Simulation summary

r2SCAN meta-GGA gives monoclinic Ni13Ga5 (space group C2/m, no. 12) a Ni–Ga nearest-neighbor distance of 2.39 Å and a d_NN(Ni–Ni) of 2.43 Å.
r2SCAN meta-GGA predicts that tetragonal La2NiPd3Sn4 (space group P-4m2, no. 115) has a Ni–Sn nearest-neighbor distance of 2.61 Å, a Pd–Sn nearest-neighbor distance of 2.61 Å and a La–Ni nearest-neighbor distance of 3.43 Å.
r2SCAN+rVV10 predicts that orthorhombic K2TeSe (space group Pnma, no. 62) has a Te–Se nearest-neighbor distance of 2.88 Å and a K–Se nearest-neighbor distance of 3.25 Å.
r2SCAN meta-GGA gives cubic NaLiBaSn (space group F-43m, no. 216) a Li–Ba nearest-neighbor distance of 3.32 Å, a Na–Ba nearest-neighbor distance of 3.32 Å and a Na–Sn nearest-neighbor distance of 3.32 Å.
r2SCAN+rVV10 predicts that triclinic C19H16O2 (space group P-1, no. 2) has a C–H nearest-neighbor distance of 1.08 Å, a C–O nearest-neighbor distance of 1.21 Å and a d_NN(C–C) of 1.35 Å.
r2SCAN meta-GGA predicts that tetragonal La3Ag2 (space group I4/mmm, no. 139) has a La–Ag nearest-neighbor distance of 3.27 Å.
r2SCAN meta-GGA predicts that orthorhombic V5Ga (space group Cmmm, no. 65) has a d_NN(V–V) of 2.55 Å and a V–Ga nearest-neighbor distance of 2.63 Å.
r2SCAN meta-GGA gives orthorhombic TiCu5Au6 (space group Immm, no. 71) a Cu–Au nearest-neighbor distance of 2.64 Å and a Ti–Au nearest-neighbor distance of 2.72 Å.
r2SCAN+rVV10 gives orthorhombic Ga2SnSe4 (space group Cccm, no. 66) a Ga–Se nearest-neighbor distance of 2.40 Å and a Sn–Se nearest-neighbor distance of 3.15 Å.
r2SCAN meta-GGA predicts that orthorhombic Sr3Pd2Ag3 (space group Cmcm, no. 63) has a Pd–Ag nearest-neighbor distance of 2.72 Å and a Sr–Ag nearest-neighbor distance of 3.21 Å.
r2SCAN+U gives trigonal AgMnRhCl6 (space group P-31c, no. 163) a Rh–Cl nearest-neighbor distance of 2.36 Å, a Mn–Cl nearest-neighbor distance of 2.53 Å and an Ag–Cl nearest-neighbor distance of 2.74 Å.
r2SCAN+U+rVV10 gives CsNiSbCl6 (space group P312) a Ni–Cl nearest-neighbor distance of 2.43 Å, a Sb–Cl nearest-neighbor distance of 2.66 Å and a Cs–Cl nearest-neighbor distance of 3.42 Å.